First-principles data

4H-carborundum (No. 186), Hg-for-Si substitution, 4H polytype, charge 0, spin 1, on the hexagonal site of Si, about Cs symmetry, nucleus: Hg with 4 C at 2.12 to 2.21 Å, part of the defect, 2.21 Å from the atom with the most spin by HSE06 => net spin on the atom (in its Voronoi cell) 0.208 electrons, net s spin on the atom (in its PAW sphere) -0.022 electrons, net p spin on the atom (in its PAW sphere) 0.145 electrons, net d spin on the atom (in its PAW sphere) 0.088 electrons